Relaxed structures from a DFT study of a Si vacancy near the interface of SiO2 on the polar faces of 4H-SiC (model 3)

They can include metastable forms and reference structures, such as a clean host or a free molecule. Learned potentials proposed many of the starting structures, and made any amorphous part.

A periodic cell (C182H16O124Si237, charge -3, net moment 1 μB), relaxed in HSE06:
559
Lattice="10.6704 11.089 0 -11.524 11.089 0 -0.2774 0.1456 26.3739" pbc="T T T"
C 4.116 4.499 0.604
C 3.268 7.492 0.587
C 3.682 15.58 0.62
C 2.845 18.567 0.588
C -0.971 3.017 0.738
C -5.592 9.64 0.688
C 5.503 9.655 0.684
C -3.497 11.876 0.686
C 7.603 11.885 0.675
C -6.499 12.615 0.707
C 4.596 12.618 0.714
C -1.399 14.101 0.743
C -4.392 14.856 0.68
C 6.699 14.857 0.686
C 0.034 0.055 0.755
C 1.952 2.184 0.754
C 1.149 5.223 0.751
C -1.807 5.971 0.794
C -4.792 6.708 0.775
C 6.309 6.715 0.764
C 0.329 8.175 0.8
C -2.588 8.979 0.819
C 8.51 8.978 0.823
C -8.688 10.412 0.838
C 2.406 10.415 0.841
C -0.395 11.144 0.761
C 1.524 13.273 0.762
C 0.72 16.309 0.757
C -2.232 17.058 0.801
C -0.097 19.262 0.801
Si -7.815 13.843 1.244
Si 0.723 3.5 1.349
Si -2.255 4.246 1.33
Si 2.861 5.745 1.269
Si -6.091 7.938 1.315
Si 5.005 7.947 1.303
Si -6.913 10.884 1.292
Si 4.181 10.889 1.296
Si -1.758 12.353 1.292
Si 9.342 12.358 1.287
Si -4.792 13.118 1.319
Si 6.305 13.12 1.321
Si 3.28 13.839 1.257
Si -2.68 15.333 1.333
Si -5.681 16.074 1.307
Si 5.412 16.071 1.318
Si 2.432 16.828 1.278
Si -0.11 6.458 1.377
Si -3.074 7.205 1.359
Si 2.024 8.662 1.382
Si -0.873 9.445 1.42
Si -3.925 10.18 1.379
Si 7.173 10.188 1.37
Si 0.294 14.587 1.354
Si -0.537 17.546 1.381
Si -3.499 18.295 1.36
Si 1.601 19.747 1.379
Si -1.298 20.536 1.419
Si -9.901 11.635 1.63
Si 1.193 11.635 1.635
C 0.743 3.5 3.234
C -2.248 4.239 3.219
C 2.88 5.733 3.176
C -3.085 7.217 3.238
C -6.094 7.941 3.205
C 5.004 7.944 3.196
C -3.935 10.161 3.246
C 7.164 10.165 3.238
C -6.932 10.888 3.201
C 4.163 10.89 3.203
C -1.799 12.365 3.208
C 9.3 12.367 3.203
C -4.801 13.112 3.203
C 6.297 13.112 3.204
C -7.806 13.852 3.166
C 3.289 13.85 3.175
C 0.315 14.588 3.24
C -2.674 15.327 3.22
C -5.67 16.071 3.193
C 5.425 16.069 3.202
C 2.453 16.821 3.185
C -3.512 18.306 3.236
C -0.103 6.46 3.255
C 2.035 8.668 3.263
C -0.925 9.426 3.29
C -0.528 17.55 3.258
C 1.611 19.756 3.262
C -1.349 20.517 3.289
C -9.912 11.633 3.416
C 1.182 11.633 3.42
Si 2.455 4.004 3.836
Si -3.526 5.476 3.846
Si 4.578 6.218 3.835
Si -3.09 13.599 3.845
Si 8.009 13.6 3.845
Si -6.093 14.347 3.825
Si 5.005 14.345 3.83
Si 2.027 15.092 3.839
Si -3.954 16.565 3.843
Si 4.151 17.305 3.843
Si 0.308 1.796 3.916
Si -0.536 4.737 3.87
Si 1.606 6.945 3.878
Si -1.375 7.696 3.891
Si -4.379 8.432 3.859
Si 6.719 8.435 3.851
Si -7.359 9.17 3.87
Si 3.738 9.17 3.867
Si -2.223 10.652 3.885
Si 8.876 10.655 3.879
Si -5.227 11.387 3.855
Si 5.871 11.388 3.853
Si -8.183 12.14 3.894
Si 2.912 12.137 3.897
Si -0.121 12.883 3.918
Si -0.964 15.827 3.87
Si 1.18 18.036 3.88
Si -1.802 18.788 3.888
Si 0.762 9.886 3.954
Si 0.339 20.977 3.954
C 2.459 4.002 5.73
C -3.524 5.477 5.734
C 4.583 6.218 5.723
C -4.38 8.428 5.745
C 6.719 8.431 5.735
C -5.227 11.383 5.742
C 5.87 11.384 5.739
C -3.09 13.602 5.735
C 8.007 13.602 5.734
C -6.086 14.346 5.717
C 5.012 14.346 5.721
C 2.032 15.092 5.735
C -3.95 16.566 5.731
C 4.156 17.308 5.732
C 0.319 1.79 5.787
C -0.528 4.74 5.755
C 1.607 6.952 5.761
C -1.381 7.695 5.773
C -7.361 9.175 5.758
C 3.735 9.175 5.752
C 0.755 9.903 5.818
C -2.233 10.647 5.769
C 8.867 10.65 5.762
C -8.197 12.136 5.773
C 2.898 12.135 5.774
C -0.11 12.878 5.79
C -0.955 15.831 5.756
C 1.182 18.043 5.766
C -1.806 18.787 5.77
C 0.333 20.993 5.821
Si 0.757 3.516 6.4
Si -2.235 4.244 6.366
Si 2.883 5.721 6.386
Si -0.096 6.463 6.403
Si -3.092 7.2 6.378
Si -6.086 7.939 6.383
Si 5.013 7.937 6.371
Si 2.036 8.669 6.415
Si -0.957 9.413 6.425
Si -3.946 10.148 6.382
Si 7.155 10.15 6.374
Si -6.93 10.896 6.393
Si 4.168 10.893 6.389
Si -9.915 11.647 6.419
Si 1.181 11.641 6.414
Si -1.815 12.373 6.391
Si 9.285 12.376 6.392
Si -4.805 13.113 6.355
Si 6.296 13.112 6.356
Si -7.787 13.866 6.381
Si 3.312 13.863 6.376
Si 0.328 14.604 6.392
Si -2.664 15.334 6.361
Si -5.663 16.075 6.353
Si 5.437 16.074 6.357
Si 2.458 16.812 6.383
Si -0.525 17.557 6.395
Si -3.52 18.292 6.37
Si 1.612 19.762 6.421
Si -1.383 20.508 6.42
C -2.228 4.25 8.232
C 5.012 7.937 8.242
C 7.156 10.143 8.25
C -4.805 13.108 8.227
C 6.292 13.108 8.227
C 3.304 13.862 8.248
C -2.653 15.338 8.233
C -5.662 16.076 8.226
C 5.433 16.076 8.234
C -3.511 18.294 8.243
C 0.761 3.514 8.273
C 2.879 5.727 8.261
C -0.09 6.473 8.28
C -3.086 7.203 8.252
C -6.09 7.936 8.264
C 2.028 8.678 8.286
C -0.955 9.417 8.305
C -3.946 10.139 8.262
C -6.938 10.892 8.264
C 4.159 10.891 8.26
C -9.92 11.647 8.302
C 1.176 11.643 8.298
C -1.809 12.368 8.258
C 9.289 12.37 8.253
C -7.794 13.863 8.251
C 0.334 14.603 8.272
C 2.454 16.815 8.265
C -0.517 17.567 8.276
C 1.608 19.767 8.301
C -1.38 20.512 8.301
Si -3.938 3.754 8.841
Si -4.372 14.844 8.834
Si -0.11 0.065 8.943
Si -0.95 3.006 8.892
Si 4.148 4.494 8.9
Si 1.18 5.232 8.946
Si -1.796 5.977 8.893
Si -4.789 6.713 8.877
Si 6.305 6.714 8.864
Si 3.306 7.446 8.92
Si -2.656 8.913 8.932
Si 8.441 8.918 8.921
Si -5.66 9.663 8.901
Si 5.444 9.657 8.883
Si -8.642 10.409 8.933
Si 2.454 10.395 8.925
Si -0.537 11.143 8.938
Si -3.519 11.871 8.866
Si 7.584 11.874 8.866
Si -6.525 12.627 8.88
Si 4.576 12.623 8.874
Si 1.613 13.37 8.923
Si -1.38 14.092 8.876
Si 3.726 15.578 8.892
Si 0.752 16.33 8.915
Si -2.227 17.071 8.88
Si 2.878 18.53 8.93
Si 2.035 2.291 8.95
Si 0.331 8.189 8.961
Si -0.099 19.29 8.951
C -0.948 2.995 10.74
C -3.939 3.756 10.693
C -4.784 6.717 10.745
C -3.52 11.856 10.729
C 7.575 11.861 10.725
C -6.528 12.624 10.747
C 4.561 12.623 10.746
C -1.376 14.08 10.747
C -4.359 14.844 10.688
C -5.205 17.809 10.729
C -0.118 0.071 10.84
C 4.148 4.498 10.768
C 1.178 5.234 10.82
C -1.781 5.983 10.761
C 3.303 7.453 10.785
C -2.647 8.904 10.836
C -5.667 9.658 10.784
C 5.444 9.655 10.754
C -8.647 10.41 10.819
C 2.448 10.401 10.811
C -0.543 11.152 10.838
C -9.477 13.382 10.841
C 1.616 13.377 10.822
C 3.715 15.578 10.776
C 0.747 16.332 10.806
C -2.207 17.075 10.755
C 2.869 18.523 10.83
C -3.07 19.996 10.823
C 0.335 8.204 10.867
C -0.093 19.303 10.861
Si -2.205 4.241 11.322
Si -5.221 4.984 11.308
Si -4.805 13.111 11.277
Si 6.294 13.111 11.277
Si -2.646 15.338 11.301
Si -5.659 16.079 11.296
Si -3.069 7.15 11.445
Si -6.077 7.921 11.396
Si 5.013 7.922 11.382
Si -3.948 10.14 11.392
Si 7.152 10.145 11.381
Si -6.943 10.912 11.425
Si 4.167 10.886 11.386
Si 1.178 11.643 11.438
Si -1.858 12.379 11.425
Si 9.239 12.403 11.444
Si 0.311 14.605 11.406
Si -3.508 18.252 11.429
Si 0.746 3.517 11.531
Si 2.871 5.72 11.518
Si -0.077 6.457 11.487
Si -9.05 8.703 11.495
Si 2.053 8.676 11.513
Si -0.945 9.427 11.522
Si -9.925 11.668 11.461
Si -7.768 13.89 11.489
Si 3.334 13.867 11.467
Si 2.444 16.792 11.472
Si -0.517 17.573 11.457
Si -1.381 20.539 11.514
C -2.21 4.266 13.129
C -5.253 4.993 13.116
C -4.778 13.086 13.082
C 6.274 13.086 13.079
C -2.607 15.354 13.117
C -5.649 16.093 13.1
C 5.056 7.904 13.241
C 7.14 10.113 13.245
C 0.608 3.475 13.314
C 2.918 5.829 13.311
C -6.076 7.888 13.265
C -3.968 10.119 13.262
C -6.939 10.905 13.327
C 4.184 10.88 13.262
C -9.939 11.678 13.324
C 1.176 11.684 13.316
C -1.906 12.393 13.345
C 9.157 12.381 13.35
C 0.282 14.614 13.282
C -3.491 18.204 13.347
C -0.068 6.473 13.372
C -3.074 7.109 13.358
C -9.02 8.721 13.421
C -7.549 13.763 13.372
C 3.363 13.873 13.436
C 2.433 16.768 13.424
C -0.489 17.585 13.369
C 2.065 8.72 13.457
C -0.946 9.46 13.471
C -1.379 20.554 13.461
Si -2.816 2.663 13.835
Si 4.586 6.143 13.812
Si -4.353 8.351 13.833
Si 6.738 8.363 13.821
Si -5.216 11.44 13.776
Si 5.893 11.42 13.752
Si -0.184 12.887 13.828
Si -3.228 13.754 13.845
Si 0.228 1.841 13.875
Si -0.54 4.718 13.934
Si -3.555 5.257 13.875
Si 3.848 9.142 13.944
Si 2.933 12.111 13.9
Si -5.853 14.415 13.861
Si 5.223 14.392 13.881
Si -1.007 15.86 13.871
Si -3.988 16.368 13.855
Si 4.204 17.231 13.852
Si 1.671 6.908 14.029
Si -1.365 7.657 14.013
Si -7.25 9.171 13.969
Si -2.319 10.658 13.984
Si 8.766 10.678 13.985
Si -8.24 12.177 13.975
Si 1.964 15.005 14.023
Si 1.221 18.09 14.019
Si -1.814 18.786 13.994
Si -10.303 10.002 14.051
Si 0.809 9.985 14.062
C -4.34 14.832 15.081
C 6.72 14.814 15.089
O 4.872 5.965 15.432
O 6.713 8.254 15.448
O 6.001 11.623 15.369
O -5.077 11.662 15.395
O -0.338 12.972 15.44
O 0 1.62 15.472
O -0.946 4.882 15.525
H -1.411 7.671 15.491
O -4.392 8.258 15.458
O 2.989 11.947 15.525
O -1.292 15.94 15.509
O 4.407 17.028 15.467
H -1.823 18.745 15.476
O -6.874 9.131 15.601
O 4.223 9.126 15.577
O 8.431 10.644 15.621
O -2.641 10.682 15.619
O -8.331 12.084 15.616
O 1.659 7.051 15.698
O -10.096 10.162 15.701
O 1.001 10.267 15.71
O 1.623 14.735 15.659
O 1.342 18.263 15.662
H -3.908 3.72 16.171
H -4.353 14.83 16.165
Si -3.985 11.095 16.438
Si 7.084 11.069 16.428
O 1.113 3.787 16.543
Si -5.544 8.737 16.48
Si 5.54 8.712 16.464
Si 0.591 13.745 16.5
Si -9.302 11.266 16.628
Si 1.971 11.265 16.576
Si 0.434 2.379 16.831
Si 4.689 6.027 17.015
Si -0.422 4.623 17.081
Si -0.995 15.984 17.089
Si 4.293 17.127 17.061
Si 1.447 17.849 17.216
Si 1.798 6.614 17.253
O -4.797 9.946 17.266
O 6.277 9.921 17.262
O 1.279 12.549 17.322
O 7.44 12.253 17.444
O 3.183 5.826 17.48
O -5.867 7.52 17.495
O 5.212 7.503 17.483
O -10.228 12.266 17.523
O -3.59 12.266 17.464
O -0.415 14.529 17.498
O 0.175 16.967 17.52
O 2.76 16.975 17.497
O -0.828 3.056 17.631
O -6.004 15.936 17.746
O 0.565 5.77 17.778
O -8.395 10.581 17.788
O 2.737 10.557 17.796
O 5.075 15.928 17.786
O -1.711 5.434 17.951
O -2.182 16.592 18.02
O 1.839 7.812 18.381
O 1.408 18.954 18.4
Si 7.191 12.739 18.93
Si -3.907 12.754 18.942
O 6.63 14.249 19.019
O -4.477 14.261 18.977
Si -5.791 15.19 19.148
Si 5.33 15.186 19.194
Si -1.419 6.234 19.307
O -0.585 7.662 19.421
Si 2.598 10.522 19.402
Si -8.508 10.55 19.394
Si -1.88 17.371 19.433
O -0.993 18.743 19.435
O -7.032 14.259 19.614
O 4.066 14.269 19.646
Si 0.925 8.191 19.665
O -4.973 11.774 19.68
O 6.096 11.779 19.678
Si 0.51 19.313 19.707
O -9.912 9.828 19.846
O 1.186 9.809 19.805
O 8.567 12.585 19.767
O -2.519 12.707 19.782
O -2.888 6.684 19.888
O -7.249 9.631 19.887
O 3.857 9.618 19.903
O -3.326 17.783 20.006
O -8.443 12.032 20.067
O 2.66 12.017 20.061
O -5.081 5.233 20.311
O -5.518 16.305 20.288
O -0.699 5.219 20.392
O -1.103 16.273 20.358
O -5.184 7.884 20.463
O 5.899 7.865 20.522
Si -4.256 6.572 20.695
Si -7.659 13.278 20.744
Si 3.441 13.26 20.754
Si -4.738 17.63 20.761
Si -6.293 8.935 20.989
Si 4.793 8.937 21.024
O 1.387 7.632 21.144
O 0.967 18.7 21.153
Si -5.234 11.692 21.283
Si 5.866 11.692 21.282
Si 8.645 12.723 21.358
Si -2.469 12.791 21.385
O -5.503 10.16 21.724
O 5.6 10.16 21.737
O -6.482 12.636 21.661
O 4.612 12.626 21.679
O -8.568 14.155 21.747
O -1.609 3.117 21.765
Si -0.733 4.469 21.796
O 2.507 14.125 21.754
O -2.102 14.287 21.827
Si -1.158 15.591 21.814
O -7.248 8.121 22.005
O 3.832 8.144 22.043
O 9.696 11.681 22.003
O -1.398 11.772 22.024
O -3.914 12.329 21.977
O 7.19 12.313 21.977
O 2.817 5.715 22.101
O 2.394 16.776 22.087
O -3.91 6.425 22.283
Si 2.48 7.293 22.274
O -4.406 17.416 22.341
Si 2.083 18.358 22.272
O 0.718 4.146 22.419
O 0.282 15.233 22.421
Si 2.311 4.266 22.607
Si 1.883 15.334 22.611
O -1.859 16.655 22.789
O -1.475 5.404 22.872
O 8.799 9.574 23.281
O -2.359 9.67 23.282
Si -2.846 6.001 23.403
Si -3.274 17.045 23.416
Si 9.509 11.021 23.45
Si -1.602 11.088 23.463
O 2.033 7.617 23.844
O 1.638 18.671 23.84
O -11.22 11.036 24.129
O -0.134 11.052 24.134
O 2.72 4.196 24.195
O -2.372 7.291 24.244
O 2.263 15.275 24.203
O -2.932 18.32 24.326
Si -3.009 8.732 24.427
Si -3.461 19.811 24.439
O -3.487 5.037 24.509
O 6.456 8.685 24.527
O -2.5 11.95 24.485
O 8.583 11.852 24.468
O -3.726 15.927 24.464
O -4.611 8.588 24.559
O -6.236 15.257 24.615
O -7.101 9.073 24.692
O 3.962 9.129 24.698
O -5.112 11.064 24.68
O 5.919 11.166 24.698
O -4.454 13.485 24.689
O 6.828 13.573 24.672
O 4.804 15.106 24.65
O 4.075 6.419 24.77
O 3.67 17.453 24.774
Si -7.902 7.7 25.049
Si 3.168 7.746 25.045
Si 3.913 4.835 25.108
Si 3.474 15.874 25.123
Si -5.687 9.642 25.213
Si 5.376 9.715 25.205
Si -3.94 12.07 25.211
Si 7.168 12.102 25.197
Si -4.77 14.955 25.201
Si 6.312 14.98 25.208
Si -10.703 11.486 25.579
Si 0.389 11.491 25.586
O 1.361 1.967 25.728
O 0.933 13.06 25.736
O -2.534 9.406 25.81
O 8.569 9.382 25.813
O -9.353 10.557 25.804
O 1.737 10.56 25.808
H -1.214 3.185 26.014
H 0.815 5.36 26.027
H 6.051 6.864 26.044
H -6.767 12.743 25.984
H 4.321 12.749 25.991
H -1.641 14.268 26.02
H 0.389 16.446 26.034
H -2.056 6.137 26.078
H -5.046 6.85 26.055
H 0.049 8.333 26.078
H -2.479 17.221 26.086
H -0.378 19.419 26.078
